DFT results

According to Boltzmann equation in PET-MAD (on a structure that the potential relaxed and DFT didn't), xenotime yttrium orthophosphate (temperature: 600) has a free path beyond which half of the heat is carried at 600 K by the Boltzmann equation in a learned potential of 18.1 nm.